NiCu (P-6m2)
functional: GGA-PBEsol
crystallographic density D_x: 9.401 g/cm^3
mean nearest-neighbour distance: 2.468 angstrom
a: 2.468 angstrom
unit-cell parameter c: 4.093 angstrom
average distance from the Cu site to its 12 nearest neighbors: 2.481 angstrom

LaScTa₂Se₈ (Cm, No. 8)
functional: GGA-PBE
crystallographic density D_x: 5.718 g/cm^3
mean nearest-neighbour distance: 2.543 angstrom
a: 19.19 angstrom
cell length b: 5.082 angstrom
unit-cell parameter c: 7.049 angstrom
lattice angle β of the conventional cell: 95.74 degrees

ordered Co₂Ge₀.₅Si₀.₅ (P-6m2, No. 187)
functional: GGA-PBE
crystallographic density D_x: 8.373 g/cm^3
mean nearest-neighbour distance: 2.327 angstrom
a: 3.944 angstrom
unit-cell parameter c: 4.953 angstrom
avg. 1NN shell distance (Co site): 2.523 angstrom

Zn₂SiMoO₇ (Cm, No. 8)
functional: GGA-PBEsol
crystallographic density D_x: 4.595 g/cm^3
mean nearest-neighbour distance: 1.754 angstrom
a: 6.377 angstrom
cell length b: 8.493 angstrom
unit-cell parameter c: 5.007 angstrom
lattice angle β of the conventional cell: 102.1 degrees